- Ti2Mo2S5Te3 in P3m1, trigonal, +2.25% uniaxial strain parallel to [1-100]: rVV10 lowest zone-centre optic mode frequency (negative when imaginary) 13.07 cm-1
- CaLaAg2 in Fm-3m, cubic: DFT-r2SCAN lowest zone-centre optic mode frequency (negative when imaginary) 56.81 cm-1